Calculations on a Ti atom (bonded to 4 Cl, and to O of the surface) of intact adsorbed TiCl4 on pristine (-111) facet of m-HfO2 (adsorbate coverage of 0.76 per nm²) with r2SCAN on r2SCAN+rVV10 geometries yield a Bader charge on Ti in the ground state of 2.10 e.
With r2SCAN on r2SCAN+rVV10 geometries, we obtain for a surface Ti atom (bonded to 7 Si, and to F of the adsorbate; 0.1 Å above the adsorbate-free surface's top heavy atom; one of 3 alike) beside reacted WF6 (split into F4W (on Si and Ti), F (on Si and Ti) and F (on Ti)) on bare C54-phase TiSi2(001) (adsorbate coverage of 0.64 per nm²) (remark: the thin slab distorts; the surface is metastable, as it has a lower form; other products may be lower) a Bader charge on Ti in the ground state of 1.48 e, an atoms-in-molecules (AIM) charge on Ti with the core vacancy present and its charge counted of 1.07 e and a range of initial-state Ti 2p3/2 core-level shifts among like atoms (max − min) of 0.13 eV.
With r2SCAN on r2SCAN+rVV10 geometries, we obtain for a surface Ti atom (bonded to 5 N, and to O of the adsorbate; 0.5 Å above the adsorbate-free surface's top heavy atom) beside adsorbed atomic O on bare TiN (100) substrate (adsorbate coverage of 0.86 per nm²) (remark: a bond of the surface opens) a Bader charge on Ti in the ground state of 1.99 e and an atoms-in-molecules (AIM) charge on Ti with the core vacancy present and its charge counted of 1.69 e.
With DFT (r2SCAN), we obtain for an excess Ti atom in non-crystalline W2N (optimized from starting points in the largest free-volume pockets, avg. over sites) (remark: a learned potential made the glass) a Bader partial charge of titanium at rest, not at the saddle point of 1.65 e, a V_Bader(Ti) at the energy minimum of 8.7 Å³, a magnetic moment of Ti at its equilibrium site of 0.0 Bohr magnetons and an equilibrium distance between Ti and the closest atom of 1.98 angstrom.
With DFT (r2SCAN), we obtain for diffusion of interstitial Ti in TaN (tantalum mononitride) (space group P-6m2) a titanium Bader net charge in the minimum-energy state of 1.19 e, a magnetic moment of the titanium atom in the minimum-energy configuration of 0.0 Bohr magnetons, a defect relaxation volume in the ground state of 26.8 Å³, a closest Ti-N contact in the lowest-energy structure of 1.90 angstrom and a closest Ti-Ta contact in the lowest-energy structure of 2.24 angstrom.
Calculations on a Ti atom (bonded to 5 N at 2.05 to 2.16 Å; 2.2 Å from the defect's centre; 4.3 Å into the electrode from the electrode's outer plane) at an N vacancy (4.3 Å into the electrode from the electrode's outer plane) in a stack of amorphous Al2O3 between TiN(001) electrodes with 5.2 more O per nm² with DFT (r2SCAN) (remark: one small model of the interface; the stack has a lower, rebuilt form) yield a Bader charge on Ti in the ground state of 1.54 e.
With DFT (r2SCAN), we obtain for a pair made of a F substitutional on O and a F substitutional on O in rutile titania (space group P42/mnm) (charge +2, atom: Ti with 5 O at 1.84 to 1.94 Å and 1 F at 2.11 Å, 2.1 Å from the defect) a ground-state Bader charge of Ti of 2.34 e and a Ti Bader charge variation ΔQ with respect to the perfect lattice of 0.00 e.
With r2SCAN on r2SCAN+rVV10 geometries, we obtain for a Ti atom (bonded to 4 F, and to Ni of the surface) of intact adsorbed TiF4 on bare NiAl(110) (coverage 1.08 per nm²) a Bader charge on Ti in the ground state of 1.99 e, an atoms-in-molecules (AIM) charge on Ti with the core vacancy present and its charge counted of 1.63 e and a ΔN_Bader of the adsorbate (core-hole state minus ground state, overestimates charge transfer) of 1.26.
Calculations on Ti at an Ta site in a-Ta50Si20N30 (site average) with DFT (r2SCAN) (remark: a learned potential made the glass) yield a Bader partial charge of titanium of 1.41 e, a Bader atomic volume of Ti of 10.2 Å³, a local magnetic moment of Ti of 0.0 Bohr magnetons and a dNN of Ti of 2.06 angstrom.
Calculations on a Ti atom (bonded to 4 Cl, and to Rh of the surface) of intact adsorbed TiCl4 on pristine Rh(111) (adsorbate coverage of 1.01 per nm²) with r2SCAN on r2SCAN+rVV10 geometries yield a Bader charge on Ti in the ground state of 1.70 e, an atoms-in-molecules (AIM) charge on Ti with the core vacancy present and its charge counted of 1.36 e and a ΔN_Bader of the adsorbate (core-hole state minus ground state, overestimates charge transfer) of 1.19.
With DFT (r2SCAN), we obtain for Ti at an Ru site in a-Ru37Ta37N26 (site average) (remark: a learned potential made the glass) a Bader partial charge of titanium of 1.39 e, a Bader atomic volume of Ti of 9.7 Å³, a local magnetic moment of Ti of 0.0 Bohr magnetons and a dNN of Ti of 2.21 angstrom.
Calculations on one titanium atom on an unsupported, defect-free monolayer of 1T-ZrS2 (at its adsorption site) with r2SCAN+rVV10 yield a Bader partial charge of titanium of 1.39 e, a Ti magnetic moment (Hirshfeld) of 1.30 Bohr magnetons, a total magnetization of 2 Bohr magnetons, a shortest titanium–sulfur distance of 2.32 angstrom and a shortest titanium–zirconium distance of 3.15 angstrom.
With r2SCAN on r2SCAN+rVV10 geometries, we obtain for a Ti atom (bonded to 4 O, and to 3 O of the surface) of intact adsorbed Ti(OiPr)4 on pristine (0001) facet of α-phase Al2O3 (adsorbate coverage of 0.73 per nm²) (remark: less sure, as electrons probably drifted into a level that the hole pulls down) an atoms-in-molecules (AIM) charge on Ti with the core vacancy present and its charge counted of 2.04 e and a ΔN_Bader of the adsorbate (core-hole state minus ground state, overestimates charge transfer) of 0.50.
Calculations on Ti on Al's site at the coherent twin boundary on (111) in Al3Sc (space group Pm-3m) with DFT (r2SCAN) yield a QTAIM charge of Ti in the site adjacent to the fault plane of 0.65 e, a shortest interatomic distance from Ti at the site adjacent to the fault plane (closest site) of 2.829 angstrom, a net atomic charge of Ti from Bader analysis, far from the fault of 0.70 e, a distance between Ti and its closest neighboring atom, far from the fault of 2.855 angstrom and a defect relaxation volume away from the fault, in the bulk-like region of 6.0 Å³.
With r2SCAN+rVV10, we obtain for one Ti atom on free-standing monolayer 1T-PtS2 with one S vacancy in the upper face (where it lands from above) a Bader partial charge of titanium of 1.52 e, a Ti magnetic moment (Hirshfeld) of 0.00 Bohr magnetons, a total magnetization of 0 Bohr magnetons and a shortest titanium–platinum distance of 2.39 angstrom.
Calculations on a Ti atom (bonded to 5 N at 2.07 to 2.14 Å; 2.2 Å from the defect's centre; 2.3 Å into the electrode from the electrode's outer plane that the polarization points away from) at an N vacancy (3.5 Å into the electrode from the electrode's outer plane that the polarization points towards) in a stack of TiN(111)–Hf0.5Zr0.5O2–TiN(111) sandwich structure with Hf0.5Zr0.5O2 in the orthorhombic phase with DFT (r2SCAN) (remark: one small model of the interface; the stack's own moments are left out) yield a Bader charge on Ti in the ground state of 1.58 e.
Calculations on a Ti atom (bonded to 5 N at 1.91 to 2.09 Å; 2.1 Å from the defect's centre; 0.4 Å into the electrode from the electrode's outer plane) at an O vacancy (1.6 Å into the monoclinic HfO2(010) from the electrode's outer plane) in a stack of TiN(001)/m-HfO2(010)/TiN(001) stack with 7.5 extra O atoms per nm² with DFT (r2SCAN) (remark: one small model of the interface; a lower structure may be missing) yield a Bader charge on Ti in the ground state of 1.90 e.
Calculations on Ti_Ga at the (111) intrinsic stacking fault in GaN (gallium(III) nitride) (space group F-43m) (in the q = +1 charge state) with DFT (r2SCAN) yield a QTAIM charge of Ti in the site adjacent to the fault plane of 2.05 e, a shortest interatomic distance from Ti at the site adjacent to the fault plane (closest site) of 1.923 angstrom, a net atomic charge of Ti from Bader analysis, far from the fault of 2.04 e and a distance between Ti and its closest neighboring atom, far from the fault of 1.926 angstrom.
With r2SCAN+rVV10, we obtain for one Ti atom on free-standing monolayer 1H-MoS2 with a 21.8° tilt boundary of pentagons and heptagons, with Mo-Mo bonds (where it lands) a Bader partial charge of titanium of 1.36 e, a Ti magnetic moment (Hirshfeld) of 0.77 Bohr magnetons, a total magnetization of 0 Bohr magnetons, a shortest titanium–sulfur distance of 2.30 angstrom and a shortest titanium–molybdenum distance of 2.58 angstrom.
Calculations on a Ti atom (bonded to 4 I, and to N of the surface) of intact adsorbed TiI4 on NH2- and NH-covered beta-phase Si3N4(0001) (6.0 and 6.0 per nm², respectively) (adsorbate coverage of 0.67 per nm²) with r2SCAN on r2SCAN+rVV10 geometries (remark: a bond of the surface opens) yield a Bader charge on Ti in the ground state of 1.80 e.
With r2SCAN+rVV10, we obtain for Ti single atom on pristine 1H-phase MoTe2 monolayer, free-standing (at its adsorption site) a Bader partial charge of titanium of 0.93 e, a Ti magnetic moment (Hirshfeld) of 2.31 Bohr magnetons, a total magnetization of 4 Bohr magnetons and a shortest titanium–tellurium distance of 2.69 angstrom.
With rev-vdW-DF2, we obtain for single Ti atom on freestanding 1H-TaS2 monolayer with one S vacancy in the top S layer (in its adsorbed configuration, reached from the upper face) a Bader partial charge of titanium of 1.33 e, a Ti magnetic moment (Hirshfeld) of 0.00 Bohr magnetons, a total magnetization of 0 Bohr magnetons, a shortest titanium–sulfur distance of 2.25 angstrom and a shortest titanium–tantalum distance of 2.94 angstrom.
Calculations on Ti on Ta's site in amorphous Ta36Si14N50 (mean over sites) with DFT (r2SCAN) (remark: a learned potential made the glass) yield a Bader partial charge of titanium of 1.76 e, a Bader atomic volume of Ti of 8.3 Å³, a local magnetic moment of Ti of 0.0 Bohr magnetons and a dNN of Ti of 1.97 angstrom.
With r2SCAN+rVV10, we obtain for free-standing monolayer h-BN with a four-atom hole (one N and its three neighbours) whose 6 rim atoms each carry one H, plus one adsorbed Ti atom (at its adsorption site) a Bader partial charge of titanium of 0.37 e, a Ti magnetic moment (Hirshfeld) of 3.20 Bohr magnetons, a total magnetization of 4 Bohr magnetons, a shortest titanium–nitrogen distance of 2.42 angstrom and a shortest titanium–boron distance of 2.46 angstrom.